Task: estimate the r²SCANh result for TiCuNa2O4 (#2) (remark: the magnetic order is undecided).
Answer: largest atom-resolved magnetic moment 0.71 Bohr magnetons, μ_0M_s 0.00 T and magnetic energy difference ΔE = E_other − E_FM (lowest-energy other order) 0.0 meV per magnetic atom

Q: What does r²SCAN+rVV10 give for Nd4SbTe3 (Pm-3m)?
A: The E_f is -1.7 eV atom⁻¹.

Task: estimate the AMSET, without screening, in r²SCAN with spin-orbit coupling result for Bi2SeS2 (#166) (temperature: 900, carriers: holes, doping: 19).
Answer: AMSET-calculated hole mobility μ_h at 900 K 3 cm²/(V s), AMSET-predicted Seebeck coefficient α at n_h = 10¹⁹ cm⁻³ and T = 900 K -67 μV K⁻¹ and (S²σ)_max for hole doping (AMSET, T = 900 K) 16.1 μW/(cm K²)

Q: What does r2SCAN give for the (10-11) surface of YBeB (P-6m2)?
A: The specific surface energy is 1.5 J/m^2.

Task: estimate the r2SCAN result for PrLiO2 (#14).
Answer: electron Fröhlich coupling constant α 3.38, E_b of the large electron polaron 241.8 meV, Fröhlich α_h 3.73, binding energy of the large hole polaron 268.4 meV, mode-averaged longitudinal polar-optical phonon energy 68 meV and high-frequency dielectric constant ε_∞ used in the polaron model 4.13

Task: estimate the HSE06 result for Ba2GeS4 (#62).
Answer: computed minimum vertical gap between the valence and conduction bands 3.38 eV

Q: What does r²SCAN+U give for Be4CuO5 (#115) (remark: without LO-TO splitting)?
A: The highest Γ-point phonon frequency is 1061 cm^-1.

Q: What does r2SCAN give for AgScHfO4 (Pnma)?
A: The shear modulus μ is 53 GPa and the Young's modulus (Y) is 142 GPa.

Q: What does PBEsol give for ScYSe2 (#166)?
A: The average volume per atom is 21 A^3/atom.

Task: estimate the HSE06 result for scandium oxyfluoride (ScOF) (#187).
Answer: computed energy gap 5.6 eV

Task: estimate the PBEsol result for ZrTaC2 (R-3m).
Answer: average volume per atom 12 A^3/atom

Task: estimate the HSE06 result for NbSbO5 (Imma).
Answer: computed energy gap 3.5 eV

Task: estimate the r2SCAN result for IrLaO3 (#62).
Answer: net magnetization 0.0 μ_B/atom

Task: estimate the HSE06 result for BiLiCs2O3 (#62).
Answer: average volume per atom 25 A^3/atom

Q: What does r2SCAN give for IrRe8W (#38)?
A: The shear modulus μ is 176 GPa and the Young's modulus (Y) is 456 GPa.

Task: estimate the r²SCAN, with independent particles result for VNbPbBaO6 (#216).
Answer: k (film, λ = 248 nm) 1.44 and index of refraction of the film at 248 nm 3.13